{"formula": "MnIr2Si", "sg": "Fm-3m", "xc": "r2SCAN", "atomic volume [A^3/atom]": 13}
{"formula": "ordered Ba0.25Sr0.75O2", "sg": "Fmmm", "case": "-2% uniaxial strain along [001]", "xc": "HSE06", "longest Sr–neighbour distance in the first coordination sphere [angstrom]": 2.627, "average Poisson strain [%]": 0.486}
{"formula": "Na3CrH6", "sg": "C2/m", "case": "-1% biaxial strain in the (001) plane", "xc": "PBEsol+DMFT", "largest screened d-shell local moment in the paramagnetic phase [Bohr magnetons]": 3.282, "largest instantaneous d-electron local moment [Bohr magnetons]": 3.458}
{"formula": "ordered CaZn2Al0.5Ga1.5", "sg": "C222", "case": "on the lattice of Ca2Zn4AlSn3", "xc": "r2SCAN", "compression modulus [GPa]": 26}
{"formula": "Mn4AuAl5", "sg": "P4/mmm", "xc": "PBEsol", "net magnetization [μB per atom]": 0.9}
{"formula": "EuNiPb3", "sg": "I4mm", "xc": "PBEsol", "atomic volume [A^3/atom]": 26}
{"formula": "Nb2MoO8", "sg": "C2/m", "xc": "r2SCAN", "enthalpy of formation [eV/atom]": -2.6}
{"formula": "V3Hf2Ta3C8", "sg": "P2/m", "xc": "PBEsol", "enthalpy of formation [eV/atom]": -0.7}
{"formula": "BeMn3Te4", "sg": "P-4m2", "case": "+2.25% uniaxial strain along [110], other dimensions held", "xc": "r2SCAN", "orientationally averaged effective hole mass (harmonic average) [m_0]": 0.775, "largest single-site spin moment (m_max) [Bohr magnetons]": 4.380, "ΔE vs. the undeformed cell [meV/atom]": 2.584, "longitudinal stress in uniaxial tension (+) or compression (−) [GPa]": 1.245}
{"formula": "Fe2Ni9Si", "sg": "P4/mmm", "xc": "BEEF-vdW", "density of states N(E) averaged over approximately EF ± 0.4 eV [states/eV per atom]": 0.859, "spin polarization P close to the Fermi level [%]": -47.67, "largest single-site spin moment (m_max) [Bohr magnetons]": 2.949}
{"formula": "ordered Ge0.3Si0.7", "sg": "Cm", "xc": "PBEsol", "enthalpy of formation [eV/atom]": 0.0}
{"formula": "CrAl8", "sg": "I4/mmm", "xc": "LDA", "density of states N(E) averaged over approximately EF ± 0.2 eV [states/eV per atom]": 0.577, "spin polarization P close to the Fermi level [%]": -6.41, "largest single-site spin moment (m_max) [Bohr magnetons]": 1.821}
{"formula": "CoPdZrSi2", "sg": "F222", "case": "F222 order", "xc": "PET-OMat-S (machine-learned potential)", "atomic volume [A^3/atom]": 15}
{"formula": "Hf2TiMoN2", "sg": "Amm2", "xc": "HSE06", "calculated bandgap energy [eV]": 0.0}
{"formula": "SiC2N4", "sg": "Pn-3m", "case": "+3.6% biaxial strain in the (111) plane, other dimensions held", "xc": "DD-PBE0", "remark": "doubtful: the step to a band edge, which was taken from another method's bands, may not hold here", "calculated smallest valence-to-conduction band gap at the same k-point [eV]": 7.255}
{"formula": "BaScIrO6", "sg": "P312", "xc": "BLYP", "net magnetization [μB per atom]": 0.2}